Calculated properties

Within r2SCAN+U, A-site-ordered perovskite Cu3GdMn4O12 is found to have an EFG Vzz (Gd) of 0.00 ×10²¹ V/m², an EFG Vzz (Cu) of -9.58 ×10²¹ V/m², a ηQ(Cu) of 0.24, a size of the Cu NMR quadrupolar coupling CQ of 50.9 MHz, a max. NQR freq. (Cu) of 25.7 MHz and an EFG Vzz (Mn) of -1.13 ×10²¹ V/m².
AlGeHf4 (I422) was studied in r2SCAN, where its reflectivity for light of wavelength 450 nm equals 45 %, its reflectivity for light of wavelength 550 nm equals 44 %, its reflectivity for light of wavelength 633 nm equals 46 % and its reflectivity for light of wavelength 650 nm equals 46 %.
AgFO4Ru (C2/m) was studied in r2SCAN, where its number of electrons in occupied 4d states per Ag atom equals 9.5, its barycentre of the filled part of the Ag 4d band referenced to the valence band edge Ev equals -2.50 eV, its number of electrons in occupied 4d states per Ru atom equals 5.1, its barycentre of the filled part of the Ru 4d band referenced to the valence band edge Ev equals -7.32 eV, its number of electrons in occupied 2p states per O atom equals 4.6 and its barycentre of the filled part of the O 2p band referenced to the valence band edge Ev equals -4.59 eV.
Within r2SCAN, CoGa2Sm (Cmmm) is found to have a G of 49.6 GPa, a modulus of elasticity of 127 GPa, a Poisson's ratio ν of 0.28, a volumetric mass density of 7.80 g/cm^3, a modulus of hydrostatic compression of 93.3 GPa and a universal anisotropy index A^U of 0.22.
AuCuTe2 (C2/m) was studied in r2SCAN+rVV10, where its abs. cross section per particle volume (small sphere in water, 400–700 nm) equals 20 μm²/μm³ and its abs. cross section per particle volume (small sphere in water, 700–1350 nm) equals 4.6 μm²/μm³.
Within r2SCAN, Al2Pd5 (Ibam) is found to have an ε1 at 633 nm of -4.6 and an ε2 at 633 nm of 16.
Within r2SCAN+U, O8Se2Sm3Ti3 (P2_1/m) is found to have a formation energy per atom of -3.28 eV atom⁻¹.
Within r2SCAN + spin-orbit coupling, O24Rb4Te3V6 (R-3c) is found to have a r2SCAN band gap with spin-orbit coupling of 3.08 eV.
F7SrZn2 (Cmmm) was studied in r2SCAN, where its total magnetic moment per atom equals 0.10 μB per atom.
CuFeGe (P4/nmm) was studied in r2SCAN, where its ε2^inter(0.5 eV) equals 38, its ε2^inter(0.75 eV) equals 31, its ε2^inter(1 eV) equals 29, its ε2^inter(1.25 eV) equals 22, its ε2^inter(1.5 eV) equals 16 and its ε2^inter(2 eV) equals 18.
Within r2SCAN, C4Er2Fe (Ibam) is found to have an atomic volume of 12.4 Å³ per atom.
Within r2SCAN, Au5Ga2La (Immm) is found to have a N_5d(EF) of La in states/(eV·La atom) of 0.56, a N_4f(EF) of La in states/(eV·La atom) of 0.11, a N_5d(EF) of Au in states/(eV·Au atom) of 0.087, a N_4s(EF) of Ga in states/(eV·Ga atom) of 0.073 and a N_4p(EF) of Ga in states/(eV·Ga atom) of 0.46.
Within r2SCAN+rVV10, Na2HfCl6 (R-3) is found to have an electron density-of-states effective mass of 12 mₑ, an effective density of states for electrons at T = 300 K of 1e+21 cm^-3, a ΔE to next CB of 0.01 eV, a hole effective mass of 1.7 mₑ, a hole DOS mass mdh of 2.2 mₑ and an effective density of states in the valence band at 300 K of 7.9e+19 cm^-3.
B2CrO4 (C2/c) was studied in r2SCAN+U (remark: elastically unstable), where its single-crystal elastic constant C11 equals 337 GPa, its single-crystal elastic constant C12 equals 90.0 GPa, its single-crystal elastic constant C13 equals 86.0 GPa, its single-crystal elastic constant C22 equals 233 GPa, its single-crystal elastic constant C23 equals 126 GPa and its single-crystal elastic constant C33 equals 356 GPa.
Within r2SCAN+rVV10, Ba2Bi (P4/nmm) is found to have a Ba–Bi nearest-neighbor distance of 3.60 Å and a distance between nearest barium atoms of 3.69 Å.
Within r2SCAN, Bi2Ga2Sc5 (Cmce) is found to have a N_3d(EF) of Sc in states/(eV·Sc atom) of 0.55, a N_4s(EF) of Ga in states/(eV·Ga atom) of 0.007, a N_4p(EF) of Ga in states/(eV·Ga atom) of 0.090, a N_6s(EF) of Bi in states/(eV·Bi atom) of 0.003 and a N_6p(EF) of Bi in states/(eV·Bi atom) of 0.022.
AuNi5Zn6 (Cmmm) was studied in r2SCAN, where its plasma energy ħω_p equals 6.44 eV, its root-mean-square Fermi velocity equals 8.55 ×10⁵ m/s, its λ × ρ0 equals 10.4 ×10⁻¹⁶ Ω m², its ωp,min equals 5.45 eV, its largest principal value of ωp equals 8.01 eV and its electrical resistivity times electron mean free path (ρ·λ) for transport along the best axis equals 6.80 ×10⁻¹⁶ Ω m².
Within r2SCAN+rVV10, BiBr6CsSn (P312) is found to have a number of electrons in occupied 5p states per Cs atom of 6.0, a barycentre of the filled part of the Cs 5p band referenced to the valence band edge Ev of -7.35 eV, a number of electrons in occupied 6s states per Bi atom of 2.0, a barycentre of the filled part of the Bi 6s band referenced to the valence band edge Ev of -9.95 eV, a number of electrons in occupied 6p states per Bi atom of 2.0 and a number of electrons in occupied 5s states per Sn atom of 2.0.
C12H10Br2 (C2/c) was studied in r2SCAN+rVV10 shifted to the HSE06 gap, where its long-wavelength refractive index equals 1.92, its ε_inf equals 3.69, its optical constant n at 589 nm equals 2.00, its zero-frequency electronic birefringence Δn(0) equals 0.380, its refractive-index anisotropy at 589 nm equals 0.447 and its νd equals 14.
Cl7Cu2Sn2 (C2/m) was studied in r2SCAN+rVV10, where its formation energy per atom equals -0.93 eV atom⁻¹.
Within r2SCAN, AsMnRu2 (Fm-3m) (remark: metallic, and in good metals electrons carry most of the heat) is found to have a K/G of 2.38, a longitudinal sound velocity vL of 5.85 km s⁻¹, a transverse speed of sound of 3.04 km s⁻¹, a Debye-averaged speed of sound of 3.40 km s⁻¹, a Debye temperature of 425 K and a lower limit of lattice thermal conductivity of 1.2 W m-1 K-1.
Within r2SCAN, Al4CoY (Pmma) (remark: metallic, and in good metals electrons carry most of the heat) is found to have a K/G of 1.34, a longitudinal sound velocity vL of 7.02 km s⁻¹, a transverse speed of sound of 4.29 km s⁻¹, a Debye-averaged speed of sound of 4.74 km s⁻¹, a Debye temperature of 551 K and a lower limit of lattice thermal conductivity of 1.3 W m-1 K-1.
stannite-type Cu2S4SiZn was studied in r2SCAN, where its linear pressure coefficient of Eg equals 58.0 meV/GPa, its computed hydrostatic deformation potential of the gap (dE_g/dlnV) equals -5.12 eV, its computed direct band gap deformation potential ∂Eg,dir/∂ln V equals -5.12 eV and its modulus of hydrostatic compression equals 88.4 GPa.
Within r2SCAN, AgRhS2 (P6_3/mmc) is found to have a Bader partial charge averaged over Ag sites of 0.32 e, a Bader partial charge averaged over Rh sites of 0.64 e and a Bader partial charge averaged over S sites of -0.48 e.
Within r2SCAN, Cs2NpO6Tl3 (C2/m) is found to have an atomic volume of 22.4 Å³ per atom.
Within r2SCAN shifted to the HSE06 gap, CFKO3Zn (P-6c2) is found to have an ordinary index no at 589 nm (E ⊥ c) of 1.61 and a refractive index at 589 nm for light polarized along c of 1.49.
Al3CaNi (Pnma) was studied in r2SCAN, where its mean Bader basin volume V_Bader of Ca equals 14.3 Å³, its mean Bader basin volume V_Bader of Ni equals 29.2 Å³ and its mean Bader basin volume V_Bader of Al equals 15.2 Å³.
Mg14ZnCoO16 (Pmmm) was studied in HSE06, where its computed band gap Eg equals 4.57 eV.
Fe6GeIr (P4/mmm) was studied in r2SCAN, where its abs. cross section per particle volume (small sphere in water, 400–700 nm) equals 15 μm²/μm³ and its abs. cross section per particle volume (small sphere in water, 700–1350 nm) equals 4.3 μm²/μm³.
Within r2SCAN+U, Br4InPu (C2/c) is found to have a mean Bader basin volume V_Bader of In of 32.8 Å³, a mean Bader basin volume V_Bader of Pu of 22.2 Å³ and a mean Bader basin volume V_Bader of Br of 40.2 Å³.
BaSrZn2 (P4/mmm) was studied in r2SCAN, where its Sr–Zn nearest-neighbor distance equals 3.36 Å and its Ba–Zn nearest-neighbor distance equals 3.54 Å.
Ag3ZnIn2 (C2/c) was studied in r2SCAN, where its reflectivity for light of wavelength 450 nm equals 77 %, its reflectivity for light of wavelength 550 nm equals 76 %, its reflectivity for light of wavelength 633 nm equals 75 % and its reflectivity for light of wavelength 650 nm equals 75 %.